First-principles data

At the PET-OMat-S (machine-learned potential) level, triclinic Mn3Fe6Ni4Pd2 [P-1] shows a formation energy of 0.0 eV per atom.

At the PBEsol level, Mo2N [I41/amd] (+3.6% shear strain between [110] and [001]) shows a density of states within about 0.2 eV of the Fermi level of 0.670 states/eV per atom, an energy relative to the unstrained cell of 2.965 meV/atom and a shear stress of 2.433 GPa.

At the r²SCAN+D3(BJ) level, rhombohedral CaS2C2O6F6 [R-3] (remark: doubtful) shows a hole mass (harmonic mean over directions) of 5.601 m_e.

At the MS-B86bl level, Sc2Te [P63mc] shows a computed band gap of 0.0 eV.

According to BEEF-vdW, rhombohedral CaBiSeS [R3m] has a formation energy of -1.0 eV per atom.

According to HSE06, hexagonal Cs4RbKBi2 [P-62m] has a density of 4.057 g/cm³, a mean distance to the nearest neighbour of 3.873 Å, a lattice constant a of 11.17 Å and a lattice constant c of 12.20 Å.

According to GAM, trigonal Ta2WS4Te2 [P3m1] (remark: doubtful: it includes the strain energy of another functional's geometry) has a formation energy of -0.3 eV per atom.

According to LDA, monoclinic HgClI [P21/m] has a computed band gap of 1.5 eV.